Calculated properties

- C1 Ga1 W2 [P6$_3$/mmc]: SevenNet-0 (machine-learned potential) G$_{Hill}$ 49.81 GPa, E$_{VRH}$ 137.6 GPa, elastic modulus C$_{11}$ 280.1 GPa, elastic modulus C$_{12}$ 145.3 GPa, elastic modulus C$_{13}$ 155.8 GPa, elastic modulus C$_{33}$ 268.0 GPa
- Cd1 O3 Sn1 [R-3c]: SevenNet-0+D3(BJ) (machine-learned potential) G$_{Hill}$ 65.86 GPa, E$_{VRH}$ 174.4 GPa, elastic modulus C$_{11}$ 288.0 GPa, elastic modulus C$_{12}$ 151.1 GPa, elastic modulus C$_{13}$ 107.6 GPa, elastic modulus C$_{33}$ 212.7 GPa
- Bi1 Hf2 K1 O6 [R3]: GGA-PBEsol G$_{Hill}$ 75.29 GPa, E$_{VRH}$ 187.6 GPa, elastic modulus C$_{11}$ 244.6 GPa, elastic modulus C$_{12}$ 95.51 GPa, elastic modulus C$_{13}$ 65.01 GPa
- As1 Au1 S4 [C2/c]: SevenNet-l3i5 (machine-learned potential) G$_{Hill}$ 7.94 GPa, E$_{VRH}$ 19.99 GPa, Poisson's ratio from the Hill-averaged bulk and shear moduli 0.259, v$_L$ (polycrystal) 2.385 km s⁻¹, shear sound speed (polycrystalline) 1.360 km s⁻¹, θ$_D$ from elastic constants 152.3 K
- Ag2 Cd1 S2 [P2$_1$/c]: PET-OMAD-S (machine-learned potential) G$_{Hill}$ 12.52 GPa, E$_{VRH}$ 35.37 GPa, Poisson's ratio from the Hill-averaged bulk and shear moduli 0.412, v$_L$ (polycrystal) 3.563 km s⁻¹, shear sound speed (polycrystalline) 1.376 km s⁻¹, θ$_D$ from elastic constants 172.0 K
- CoPt2Ni8 [C2/m]: SevenNet-0 (machine-learned potential) G$_{Hill}$ 66.15 GPa, E$_{VRH}$ 183.9 GPa, Poisson's ratio from the Hill-averaged bulk and shear moduli 0.390, v$_L$ (polycrystal) 5.577 km s⁻¹, shear sound speed (polycrystalline) 2.366 km s⁻¹, θ$_D$ from elastic constants 350.4 K
- Cs1 Mo1 O6 S1 [P312]: MACE-MPA-0 (machine-learned potential) G$_{Hill}$ 15.53 GPa, E$_{VRH}$ 41.66 GPa, elastic modulus C$_{11}$ 128.2 GPa, elastic modulus C$_{12}$ 81.10 GPa, elastic modulus C$_{13}$ 20.06 GPa, elastic modulus C$_{33}$ 29.94 GPa
- Mo2IrCo5 [Amm2]: PET-OMat-S (machine-learned potential) G$_{Hill}$ 123.8 GPa, E$_{VRH}$ 317.4 GPa, Poisson's ratio from the Hill-averaged bulk and shear moduli 0.282, v$_L$ (polycrystal) 5.919 km s⁻¹, shear sound speed (polycrystalline) 3.262 km s⁻¹, θ$_D$ from elastic constants 471.4 K
- BiY2FeO6 [R3]: HSE (remark: not the ground state) G$_{Hill}$ 52.38 GPa, E$_{VRH}$ 139.8 GPa, elastic modulus C$_{11}$ 258.2 GPa, elastic modulus C$_{12}$ 138.3 GPa, elastic modulus C$_{13}$ 102.9 GPa, elastic modulus C$_{33}$ 143.7 GPa
- Cr4CoGaS8 [F-43m]: MACE-MPA-0 (machine-learned potential) G$_{Hill}$ 35.07 GPa, E$_{VRH}$ 88.08 GPa, elastic modulus C$_{11}$ 101.7 GPa, elastic modulus C$_{12}$ 39.29 GPa, elastic modulus C$_{44}$ 37.94 GPa, Poisson's ratio from the Hill-averaged bulk and shear moduli 0.256
- Ba1 Bi1 O6 P1 [P312]: r²SCAN G$_{Hill}$ 42.59 GPa, E$_{VRH}$ 112.4 GPa, elastic modulus C$_{11}$ 215.9 GPa, elastic modulus C$_{12}$ 114.2 GPa, elastic modulus C$_{13}$ 52.27 GPa
- Co3 Nb2 Si1 [P6$_3$/mmc]: GGA-PBEsol G$_{Hill}$ 126.3 GPa, E$_{VRH}$ 324.6 GPa, elastic modulus C$_{11}$ 455.5 GPa, elastic modulus C$_{12}$ 147.3 GPa, elastic modulus C$_{13}$ 154.5 GPa, elastic modulus C$_{33}$ 443.7 GPa
- Cd1 Ge1 O4 Zn2 [P2/m]: MACE-MPA-0 (machine-learned potential) G$_{Hill}$ 42.33 GPa, E$_{VRH}$ 115.5 GPa, Poisson's ratio from the Hill-averaged bulk and shear moduli 0.364, v$_L$ (polycrystal) 5.452 km s⁻¹, shear sound speed (polycrystalline) 2.523 km s⁻¹, θ$_D$ from elastic constants 371.1 K
- MgPd4Au4 [I4/mmm]: PET-OMat-S (machine-learned potential) G$_{Hill}$ 41.89 GPa, E$_{VRH}$ 114.1 GPa, elastic modulus C$_{11}$ 210.1 GPa, elastic modulus C$_{12}$ 87.71 GPa, elastic modulus C$_{13}$ 118.2 GPa, elastic modulus C$_{33}$ 167.4 GPa
- Co2 Ge3 La2 Pb1 Si2 [Cm]: MACE-MPA-0 (machine-learned potential) G$_{Hill}$ 41.80 GPa, E$_{VRH}$ 108.5 GPa, frequency of the highest optical mode at Γ in the computed cell 322.9 cm⁻¹, energy difference ΔE with respect to the C2 ordered configuration -5.221 meV per atom, Poisson's ratio from the Hill-averaged bulk and shear moduli 0.298, v$_L$ (polycrystal) 4.411 km s⁻¹
- Cl4 H1 K5 [R-3m]: PET-MAD-S 1.6 (machine-learned potential) G$_{Hill}$ 11.02 GPa, E$_{VRH}$ 27.34 GPa, elastic modulus C$_{11}$ 30.76 GPa, elastic modulus C$_{12}$ 9.60 GPa, elastic modulus C$_{13}$ 12.15 GPa, elastic modulus C$_{33}$ 28.28 GPa